When Ni occupying Al sites at the coincidence-lattice interface of RuAl(110) against Si-terminated SiC(111) of the 3C polytype (most compressed Al site substituted (one solute per 1.64 nm²), 13:20 commensurate cells, misorientation 16.1°, SiC strains 0.8% and -1.3%) is calculated with r2SCAN (remark: not checked against measurements; an idealized interface, with no sites tried inside the SiC), the segregation energy from a substitutional site in bulk RuAl (negative if bound) is -0.04 eV. When an O atom (bonded to 1 H at 0.96 Å and 1 Si at 1.61 Å with an angle of 117°; bonded to the added H; 1.8 Å into the amorphous SiO2 from the interface) at interstitial H (charge +1; 2.3 Å into the amorphous SiO2 from the interface) in a stack of amorphous Al2O3 on amorphous SiO2 is calculated with PBEsol ΔSCF on HSE06 geometries (remark: atoms' shifts narrowly missed their lab check; one small model of the interface; includes a wider rearrangement of the stack), the core-level O 1s binding-energy shift (relative to the same atom without the defect) is 0.66 eV, the initial-state part of the O 1s shift (relative to the same atom without the defect) is 0.48 eV and the final-state (screening) part of the O 1s shift (relative to the same atom without the defect) is 0.18 eV. We ran r2SCAN on an O atom (bonded to 4 Zn; 3.17 Å from the defect) at an O vacancy holding one H (charge +1; as H on metal; the missing O was bonded to 4 Zn; nearest metals Zn at 1.6 Å, Zn at 2.0 Å, Zn at 2.1 Å, Zn at 2.9 Å and Zn at 3.5 Å) in amorphous Ga-Zn mixed oxide with a molar Ga-to-Zn ratio of 1:5 (remark: not checked against measurements; a learned potential made the glass; without the cell's charged background, about 0.2 eV higher per unit of positive charge; with the core hole its sign may differ) and found that its initial-state O 1s binding-energy shift (relative to its element's mean in the defect-free film) is 0.30 eV and its initial-state O 1s binding-energy shift (relative to the same atom without the defect) is 0.03 eV. We ran HSE06 on a defect pair of a silicon dopant on an aluminum site and a titanium dopant on an aluminum site in AlN (charge +1, spin 1/2, about C1 symmetry, nucleus: Al with 4 N at 1.88 to 1.90 Å, 3.02 Å from the atom with the most spin) and found that its net spin on the atom (in its Voronoi cell) is 0.004 electrons, its net s spin on the atom (in its PAW sphere) is 0.002 electrons, its net p spin on the atom (in its PAW sphere) is 0.001 electrons and its net d spin on the atom (in its PAW sphere) is 0.001 electrons. When a copper dopant on a gallium site in cubic ordered Ga0.25Al0.75P (No. 215) (ordered phase of the alloy, optimal growth conditions for incorporation, chemical potentials of -0.08 eV (Cu) and -0.84 eV (Ga) relative to their elemental references) is calculated with r²SCAN with HSE06 band edges (remark: the defect may not keep this charge in a larger cell; not checked against measurements), the formation energy with Fermi level at valence band top (charge +2) is 2.51 eV. When the band of the rock of CH3 bonded to C (mixed with the skeletal bend at O bonded to two Al and C; skeletal bend at Al bonded to C and three O; the 5th highest in wavenumber of 5 such; 3 modes per cell) at the reacting site after the step O-SiMe3* + [AlMe2(OiPr)]2 → O-Al2Me3(OiPr)2* + SiMe4 (earlier: SiMe3(NMe2) binds at O-H and loses NMe2 as HNMe2) on α-cristobalite SiO2(101) surface with 4.9 single silanol groups per nm² (1.6 nm² supercell) is calculated with rev-vdW-DF2 (remark: such values missed their lab check in r2SCAN+rVV10; the product may have lower forms; less sure, as it couples to atoms that were held), the harmonic wavenumber (intensity-weighted mean) is 418 cm-1. We ran harmonic transition-state theory on RPBE//rev-vdW-DF2 on the reaction Cu(dmap)2* + H* → Cu(dmap)* + Hdmap* on Al-terminated θ-CuAl2(001) precovered with 16.4 H per nm² (1.83 nm² cell, Hdmap: 1-dimethylamino-2-propanol, dmap: 1-dimethylamino-2-propoxide) (remark: the surface itself rearranges; a bond is so stretched that an adsorbate may be little more than its pieces; the layer rearranges into a higher form than its reference, and a lower one may exist; an adsorbed state may be short-lived; it may split as it lands; the barrier may be far too high, as the path may not begin at the reactant's lowest pose; may include a further rebuilding of the surface; may be too fast, as any rise to the separated fragments isn't counted) and found that its log10 of the forward rate constant in s⁻¹ (200 °C, per site at unit coverages) is -20.8, its log10 of the forward rate constant in s⁻¹ (300 °C, per site at unit coverages) is -14.8 and its log10 of the forward rate constant in s⁻¹ (400 °C, per site at unit coverages) is -10.7. When out-diffusion of F at the tetragonal MoSi2(112) surface with Si termination (F coverage 9.7 nm⁻² (8 per cell), least strongly bound atom, lowest-energy site at depth 2.15–4.3 Å → lowest-energy subsurface site at depth ≤ 2.15 Å, others stay on the surface) is calculated with r²SCAN+rVV10 on rescaled rev-vdW-DF2 geometries (remark: not checked against measurements; a whole plane shifted sideways, so it may depend on the slab's size; a lower route may have been missed), the overall barrier (without zero-point energy) is 0.59 eV. We ran ωB97X-D3(BJ) on the gas-phase ligand exchange PtHCl(CO)2 + BH3 → PtH2(CO)2 + BH2Cl and found that its reaction entropy at 298 K and 1 bar is 11.3 J/(mol K) and its zero-point contribution to the reaction enthalpy is 1.5 kJ/mol. When a defect pair of a boron dopant on a carbon site and a vanadium dopant on a silicon site in 4H-SiC (No. 186) (4H polytype, charge -1, spin 1/2, on the quasi-cubic site of C and the quasi-cubic site of Si, about Cs symmetry, nucleus: V with 3 C at 1.97 to 1.98 Å and 1 B at 2.00 Å, part of the defect and with the most spin) is calculated with HSE06 (remark: transition-metal guests' couplings missed their lab check; a mean over unlike nuclei or directions; sensitive to the k-mesh; the orbital term is left out, and may be large), the isotropic ⁵¹V hyperfine coupling a is -57.3 MHz and the axial ⁵¹V hyperfine coupling b (A∥ = a + 2b) is -86.0 MHz. We ran r²SCAN+rVV10 on antipolar orthorhombic (Pbca) Hf0.5Zr0.5O2 with N on 3.12% of the anion sites and F on 3.12% of the anion sites (zero external stress, random alloy modelled by one Hf16Zr16O60N2F2 SQS) (remark: not checked against measurements) and found that its shortest edge of the pseudocubic cell is 5.022 Å, its middle edge of the pseudocubic cell is 5.083 Å and its longest edge of the pseudocubic cell is 5.240 Å. When a defect pair of a carbon dopant on an oxygen site and a zinc dopant on an aluminum site in alpha-Al2O3 (No. 167) (charge +2, spin 1/2, about C1 symmetry, nucleus: Zn with 3 O at 1.85 to 2.13 Å and 1 C at 2.11 Å, part of the defect, 2.11 Å from the atom with the most spin) is calculated with PBEsol on HSE06 geometries, the quadrupole coupling eQVzz/h of ⁶⁷Zn is -28.1 MHz and the net spin on the atom (in its Voronoi cell) is 0.052 electrons. We ran r²SCAN ΔSCF on r²SCAN+rVV10 geometries on a C atom (in C8H24N4Ta; bonded to 3 H and N; one of 8 alike) of the adsorbed product of the step O-H* + Ta(NMe2)5 → O-Ta(NMe2)4* + HNMe2 on hydroxyl-terminated monoclinic HfO2 (-111) (terminal OH: 2.3 nm⁻², bridging OH: 2.3 nm⁻², H2O: 2.3 nm⁻²) (at a coverage of 0.76/nm²) (remark: its lab check passed, but had no case like this; the product may have lower forms) and found that its core-level C 1s binding energy (from the vacuum level of the adsorbate-free surface, calibrated to one measured line) is 290.03 eV. We ran harmonic transition-state theory on rev-vdW-DF2 on the reaction Ir(C2H4)2(Cp)* → Ir(C2H4)(Cp)* + C2H4* on Ir(111) (remark: this method missed its lab check on barriers; an adsorbate's ring lies on the surface, and has nearly left its metal; only an estimate, as no saddle converged) and found that its log10 of the backward rate constant in s⁻¹ (300 °C, per site at unit coverages) is -17.4. We ran LAK on r²SCAN geometries on a Ga atom (bonded to 5 O; to 4 O without the defect; 3.58 Å from the defect) at an O vacancy (charge +2; the missing O was bonded to 3 Ga; nearest metals Ga at 2.0 Å, Ga at 2.1 Å, Ga at 2.7 Å, Ga at 2.9 Å and Ga at 3.3 Å) in amorphous Ga-Zn mixed oxide with a molar Ga-to-Zn ratio of 5:1 (remark: such values missed their lab check; a learned potential made the glass; includes a lasting rearrangement of the glass) and found that its quadrupole coupling C_Q of ⁷¹Ga is -13.0 MHz. We ran HSE06 on r²SCAN+rVV10 geometries on zinc blende GaN with Mg on 25% of the cation sites and Ge on 25% of the cation sites (stress-free, one quasi-random Ga24Mg12Ge12N48 cell) (remark: not checked against measurements) and found that its energy relative to the wurtzite phase is 28.1 meV per formula unit.